Compound & Symmetry & Method & Density [g/cm³] & Energy above competing phases [meV/atom] & Cohesive energy [eV/atom] \\
\hline
trigonal Cs5CuS6Se6Y6 & P321 & r2SCAN+rVV10 & 4.43 & 35 & 4.86 \\